* Ga₃Al₃AsSb₅ (Pm), point defect Sn_Ga (site 1 of 3), 1-in-6 replacement: MACE-MPA-0 (machine-learned potential) substitutional energy 0.53 eV
* CdGaSbTe (R3m): PET-OMAD-S (machine-learned potential) elastic stiffness constant C44 18.29 GPa, Hill-averaged Poisson ratio 0.284, polycrystalline longitudinal elastic wave velocity vl 3.473 km/s, polycrystalline transverse sound velocity 1.906 km/s, Debye characteristic temperature from elastic data 200.9 K
* L12 TaRh₃, point defect W_Rh, 1-in-24 replacement: r2SCAN DOS within ~0.4 eV of EF 0.565 states/eV per atom
* Ti₃Co₂Ga₃ (P31m), neutral point defect V_Ga, supercell of 24 atoms: vdW-DF2 DOS within ~0.4 eV of EF 0.685 states/eV per atom
* CaV3O8 (C2/m), (110) surface, 4.7 Å film: LDA+U total magnetic moment per atom 0.08 μ_B/atom
* LaCuO₃ (R3̄c), neutral point defect V_Cu, 40-atom simulation cell, with respect to the elemental phases: PET-OMat-S (machine-learned potential) formation energy E_f 2.52 eV
* Bi2Te3-type In₂Te₃, point defect Sb_In, 1-in-14 replacement: r²SCAN+SOC (remark: doubtful: it includes the strain energy of another functional's geometry) substitutional energy 0.07 eV
* ScInAl₂N₄ (C2/m), point defect Hg_Al, 1-in-8 replacement: PBEsol substitutional energy 6.87 eV